First-principles data

Formula	Symmetry	Functional	Result
ZnZrSc	Cmcm	DFT-r2SCAN	interband ε2 (0.5 eV) 80; interband ε2 (0.75 eV) 77; interband ε2 (1 eV) 53; interband ε2 (1.25 eV) 34; interband ε2 (1.5 eV) 24; interband ε2 (2 eV) 16
YbPbF₅	C2/c	DFT-r2SCAN	energy above hull 0.0 meV/atom; cohesive energy 4.79 eV/atom; density 8.22 g/cm³; formation energy with spin-orbit coupling -3.433 eV/atom